Computed values

* antiperovskite InNTi3, Bi-on-In substitution, 1 in 8: PET-OMat-S (machine-learned potential) substitution energy 0.95 eV